tetragonal C3Cr2Mn3Ti3 in P4/mmm by DFT-PBEsol => density 6.41 g/cm³, energy above competing phases 64 meV/atom, states at Fermi level 0.61 per eV per atom
orthorhombic RhSbSe5Zr in Pnma by r2SCAN+rVV10 => net magnetic moment 0.00 μB per atom
trigonal CuGaP in P3m1 by r2SCAN+rVV10 => density 5.26 g/cm³, energy above competing phases 57 meV/atom, cohesive energy 3.86 eV/atom, states at Fermi level 0.11 per eV per atom
Co5Cu3Be6 in P4/mmm by DFT-r2SCAN (remark: the magnetic order is undecided) => largest atomic moment 2.00 μB, magnetisation 0.00 T, size of the spin polarisation at Fermi level 0.00 %, lead of parallel spins over the best other order -1 meV per magnetic atom
tetragonal C5Mo2Ta5 in I4/mmm by DFT-r2SCAN => net magnetic moment 0.00 μB per atom
tetragonal Mn11N20Si9 in I-4, double counting: fixed, bands: r2scan, kelvin: 600 by r2SCAN+DMFT at 600 K with a fixed double counting => magnetic ions' share of the states at the poorer edge of the gap by DMFT, taken as 0 if there is no gap or a wide band sets it 0.00 %, mean lasting moment of the Mn atoms by DMFT 4.22 μB
hexagonal BC8Rb in P-62m by DFT-r2SCAN => net magnetic moment 0.00 μB per atom
orthorhombic B3WZr in Cmcm by DFT-r2SCAN => shear modulus 226 GPa, Young's modulus 538 GPa